First-principles data

Calculations on Ti2Fe3Al (P63/mmc) (double counting: fixed, kelvin: 600) with PBEsol+DMFT at 600 K with a fixed double counting yield a magnetic ions' share of the states at the poorer edge of the gap by DMFT, taken as 0 if there is no gap or a wide band sets it of 0.0 %. With r2SCAN, we obtain for Fe₄Ni₁₁S₁₆ (P3̄m1, no. 164) a largest atomic moment of 3.44 μB, a magnetisation of 0.21 T, a size of the spin polarisation at Fermi level of 99 % and a lead of parallel spins over the best other order of -114 meV per magnetic atom. Calculations on CuAuI4 (P42/m) with r2SCAN with spin-orbit coupling yield a spin splitting at the valence edge in r2SCAN of 0.000 meV, a Rashba coefficient of the valence edge in r2SCAN of 0.00 eV Å, a spin splitting at the conduction edge in r2SCAN of 0.000 meV, a Rashba coefficient of the conduction edge in r2SCAN of 0.00 eV Å and a valley splitting of the valence edge in r2SCAN of 0.000 meV. Calculations on H₇Rh₂Sr (Fd3̄m, no. 227) with r2SCAN yield a density of 5.78 g/cm³, a cohesive energy of 3.17 eV/atom and a states at Fermi level of 0.05 per eV per atom.